Calculations on In-doped Si3Ge (P-4m2, 1.5×10²¹ cm⁻³, 4.17% of Si sites substituted) (ordered alloy, periodic array of neutral dopants, site beside 2 Si and 2 Ge, at the undoped r2SCAN lattice, site symmetry mm2, no spin-orbit coupling) with r2SCAN meta-GGA (remark: the same calculation in HSE06 missed its lab check; another form is close in energy, and other methods may prefer it) yield a c-axis optical effective mass of the pure host with the Fermi level rigidly shifted to give the same hole density of 0.374 m0 and an optical (conductivity) effective mass of holes normal to the c axis (undoped host, RBA, same carrier density) of 0.373 m0.

With TASK on r2SCAN geometries, we obtain for GaN (P63mc) with Cd on 2.08% of the Ga sites (9.2×10²⁰ cm⁻³) (periodic array of neutral dopants, at the undoped r2SCAN lattice, no spin-orbit coupling) (remark: the same calculation in HSE06 missed its lab check) a c-axis optical effective mass of the pure host with the Fermi level rigidly shifted to give the same hole density of 1.43 m0 and an optical (conductivity) effective mass of holes normal to the c axis (undoped host, RBA, same carrier density) of 1.40 m0.